First-principles data

Q: What does r2SCAN+rVV10 give for zb-GaN:Mg,Ta with Mg on 16.7% and Ta on 8.33% of cation sites (unstressed, disorder represented by a single Ga36Mg8Ta4N48 quasirandom cell)?
A: The crystal volume per cation-sublattice site is 23.63 Å3.

Q: What does r2SCAN+rVV10 give for non-polar orthorhombic (Pbcn) HfO2 with Se on 1.56% of the anion sites (Hf32O63Se cell at its equilibrium lattice parameters)?
A: The crystal volume per cation-sublattice site is 36.81 Å3.